DFT results

Formula  Space group  Method  Result
SrCa₂PdO₅  Immm  r²SCAN  electron density of states mass 0.61 m_e; effective density of conduction states at 300 K 1.2e+19 per cm³; distance to the next conduction band 2.06 eV; hole mass 1.7 m_e; hole density of states mass 4.3 m_e; effective density of valence states at 300 K 2.2e+20 per cm³
SrCaCr(PO₄)₂  P1̄  r²SCAN+U  electron density of states mass 16 m_e; effective density of conduction states at 300 K 1.6e+21 per cm³; distance to the next conduction band of its spin 0.56 eV; hole mass 36 m_e; hole density of states mass 17 m_e; effective density of valence states at 300 K 1.8e+21 per cm³
Li₄InBr₅  P3m1  r²SCAN+rVV10  electron density of states mass 1.8 m_e; effective density of conduction states at 300 K 6.2e+19 per cm³; distance to the next conduction band 0.58 eV; hole mass 3.7 m_e; hole density of states mass 3.0 m_e; effective density of valence states at 300 K 1.3e+20 per cm³
C₂₈H₃₂N₆  P1̄  r²SCAN+rVV10  electron density of states mass 7.4 m_e; effective density of conduction states at 300 K 5.1e+20 per cm³; distance to the next conduction band 0.00 eV; hole mass 39 m_e; hole density of states mass 15 m_e; effective density of valence states at 300 K 1.5e+21 per cm³
Cs₃ZrOF₅  I4mm  r²SCAN  electron density of states mass 0.49 m_e; effective density of conduction states at 300 K 8.7e+18 per cm³; distance to the next conduction band 0.43 eV; hole mass 2.0 m_e; hole density of states mass 14 m_e; effective density of valence states at 300 K 1.3e+21 per cm³
Na₂BeGeAs₂  P3m1  r²SCAN  electron density of states mass 0.83 m_e; effective density of conduction states at 300 K 1.9e+19 per cm³; distance to the next conduction band 0.73 eV; hole mass 0.65 m_e; hole density of states mass 3.6 m_e; effective density of valence states at 300 K 1.7e+20 per cm³
Tl₂ZnSnBr₆  R3̄  r²SCAN+rVV10  electron density of states mass 0.78 m_e; effective density of conduction states at 300 K 1.7e+19 per cm³; distance to the next conduction band 1.59 eV; hole mass 0.83 m_e; hole density of states mass 2.2 m_e; effective density of valence states at 300 K 7.9e+19 per cm³
Pb4MgTiNb2O12  Pmm2  r²SCAN  electron density of states mass 1.4 m_e; effective density of conduction states at 300 K 4.4e+19 per cm³; distance to the next conduction band 0.12 eV; hole mass 0.60 m_e; hole density of states mass 0.65 m_e; effective density of valence states at 300 K 1.3e+19 per cm³
Ba₆Mg₇H₂₆  Immm  r²SCAN  electron density of states mass 1.7 m_e; effective density of conduction states at 300 K 5.8e+19 per cm³; distance to the next conduction band 0.34 eV; hole mass 2.0 m_e; hole density of states mass 4.0 m_e; effective density of valence states at 300 K 2e+20 per cm³
CaCuScSe3  P21/m  r²SCAN  electron density of states mass 0.98 m_e; effective density of conduction states at 300 K 2.4e+19 per cm³; distance to the next conduction band 0.35 eV; hole mass 0.91 m_e; hole density of states mass 2.0 m_e; effective density of valence states at 300 K 7e+19 per cm³
VCl₃·6H₂O  P2₁/c  r²SCAN+U+rVV10  electron density of states mass 9.4 m_e; effective density of conduction states at 300 K 7.2e+20 per cm³; distance to the next conduction band of its spin 0.00 eV; distance to the conduction bottom of the other spin 1.26 eV; hole mass 12 m_e; hole density of states mass 4.9 m_e
Sr2AgUS5  Cmc21  r²SCAN+rVV10  electron density of states mass 7.5 m_e; effective density of conduction states at 300 K 5.2e+20 per cm³; distance to the next conduction band of its spin 0.00 eV; hole mass 2.5 m_e; hole density of states mass 4.8 m_e; effective density of valence states at 300 K 2.6e+20 per cm³
NiSnSbO₆  C2/c  r²SCAN+U  electron density of states mass 7.0 m_e; effective density of conduction states at 300 K 4.7e+20 per cm³; distance to the next conduction band of its spin 0.00 eV; hole mass 3.5 m_e; hole density of states mass 6.5 m_e; effective density of valence states at 300 K 4.1e+20 per cm³
CaThV₂O₈  I4̄m2  r²SCAN  electron density of states mass 1.4 m_e; effective density of conduction states at 300 K 3.9e+19 per cm³; distance to the next conduction band 0.51 eV; hole mass 3.9 m_e; hole density of states mass 7.9 m_e; effective density of valence states at 300 K 5.6e+20 per cm³
C₄H₁₇MnN₃O₁₀S  P1̄  r²SCAN+U+rVV10  electron density of states mass 11 m_e; effective density of conduction states at 300 K 9.2e+20 per cm³; distance to the next conduction band of its spin 0.32 eV; distance to the conduction bottom of the other spin 0.02 eV; hole mass 9.0 m_e; hole density of states mass 5.0 m_e
LiCrGe2O6  P21/c  r²SCAN+U  electron density of states mass 2.9 m_e; effective density of conduction states at 300 K 1.2e+20 per cm³; distance to the next conduction band of its spin 0.00 eV; distance to the conduction bottom of the other spin 0.31 eV; hole mass 7.8 m_e; hole density of states mass 5.9 m_e